Computed values

Mg2In2Te5 in #164 by r2SCAN → EPC constant λ at a p-type doping level of 0.1 holes/atom (r2SCAN) 1.01, logarithmic average phonon frequency ω_log at 0.1 holes per atom in r2SCAN 3.9 meV, superconducting critical temperature Tc at a hole doping of 0.1 per atom (anisotropic theory, r2SCAN) 3.0 K, r2SCAN superconducting transition temperature at a doping of 0.1 holes per atom 2.9 K
CuIn2PSe2 in #119 by r2SCAN → EPC constant λ at a p-type doping level of 0.1 holes/atom (r2SCAN) 0.24, logarithmic average phonon frequency ω_log at 0.1 holes per atom in r2SCAN 9.3 meV, superconducting critical temperature Tc at a hole doping of 0.1 per atom (anisotropic theory, r2SCAN) 0.0 K, r2SCAN superconducting transition temperature at a doping of 0.1 holes per atom 0.0 K
Cu2ZnGeSe2S2 in #5 by r2SCAN → EPC constant λ at a p-type doping level of 0.1 holes/atom (r2SCAN) 0.26, logarithmic average phonon frequency ω_log at 0.1 holes per atom in r2SCAN 14.4 meV, superconducting critical temperature Tc at a hole doping of 0.1 per atom (anisotropic theory, r2SCAN) 0.0 K, r2SCAN superconducting transition temperature at a doping of 0.1 holes per atom 0.0 K
YPtSb in #216 by r2SCAN → EPC constant λ at a p-type doping level of 0.1 holes/atom (r2SCAN) 0.20, logarithmic average phonon frequency ω_log at 0.1 holes per atom in r2SCAN 14.1 meV, superconducting critical temperature Tc at a hole doping of 0.1 per atom (anisotropic theory, r2SCAN) 0.0 K, r2SCAN superconducting transition temperature at a doping of 0.1 holes per atom 0.0 K
Ga2GeSe in #122 by r2SCAN → EPC constant λ at a p-type doping level of 0.1 holes/atom (r2SCAN) 0.74, logarithmic average phonon frequency ω_log at 0.1 holes per atom in r2SCAN 12.3 meV, superconducting critical temperature Tc at a hole doping of 0.1 per atom (anisotropic theory, r2SCAN) 5.1 K, r2SCAN superconducting transition temperature at a doping of 0.1 holes per atom 5.1 K
AgSbSe in #62 by r2SCAN → EPC constant λ at a p-type doping level of 0.1 holes/atom (r2SCAN) 0.25, logarithmic average phonon frequency ω_log at 0.1 holes per atom in r2SCAN 6.2 meV, superconducting critical temperature Tc at a hole doping of 0.1 per atom (anisotropic theory, r2SCAN) 0.0 K, r2SCAN superconducting transition temperature at a doping of 0.1 holes per atom 0.0 K
CdInAsS in #160 by r2SCAN → EPC constant λ at a p-type doping level of 0.1 holes/atom (r2SCAN) 0.35, logarithmic average phonon frequency ω_log at 0.1 holes per atom in r2SCAN 8.4 meV, superconducting critical temperature Tc at a hole doping of 0.1 per atom (anisotropic theory, r2SCAN) 0.2 K, r2SCAN superconducting transition temperature at a doping of 0.1 holes per atom 0.1 K
černýite (Cu2CdSnS4) by r2SCAN → EPC constant λ at a p-type doping level of 0.1 holes/atom (r2SCAN) 0.18, logarithmic average phonon frequency ω_log at 0.1 holes per atom in r2SCAN 13.3 meV, superconducting critical temperature Tc at a hole doping of 0.1 per atom (anisotropic theory, r2SCAN) 0.0 K, r2SCAN superconducting transition temperature at a doping of 0.1 holes per atom 0.0 K
orthorhombic ZnSnN2 in #33 by r2SCAN → EPC constant λ at a p-type doping level of 0.1 holes/atom (r2SCAN) 0.14, logarithmic average phonon frequency ω_log at 0.1 holes per atom in r2SCAN 25.8 meV, superconducting critical temperature Tc at a hole doping of 0.1 per atom (anisotropic theory, r2SCAN) 0.0 K, r2SCAN superconducting transition temperature at a doping of 0.1 holes per atom 0.0 K
Mg3Hg2Se5 in #119 by r2SCAN → EPC constant λ at a p-type doping level of 0.1 holes/atom (r2SCAN) 0.32, logarithmic average phonon frequency ω_log at 0.1 holes per atom in r2SCAN 5.4 meV, superconducting critical temperature Tc at a hole doping of 0.1 per atom (anisotropic theory, r2SCAN) 0.0 K, r2SCAN superconducting transition temperature at a doping of 0.1 holes per atom 0.0 K
As2TeSe2 in C2/m by r2SCAN → EPC constant λ at a p-type doping level of 0.1 holes/atom (r2SCAN) 0.85, logarithmic average phonon frequency ω_log at 0.1 holes per atom in r2SCAN 7.1 meV, superconducting critical temperature Tc at a hole doping of 0.1 per atom (anisotropic theory, r2SCAN) 4.2 K, r2SCAN superconducting transition temperature at a doping of 0.1 holes per atom 4.1 K
In7GaAs8 in #216 by r2SCAN → EPC constant λ at a p-type doping level of 0.1 holes/atom (r2SCAN) 0.29, logarithmic average phonon frequency ω_log at 0.1 holes per atom in r2SCAN 11.2 meV, superconducting critical temperature Tc at a hole doping of 0.1 per atom (anisotropic theory, r2SCAN) 0.0 K, r2SCAN superconducting transition temperature at a doping of 0.1 holes per atom 0.0 K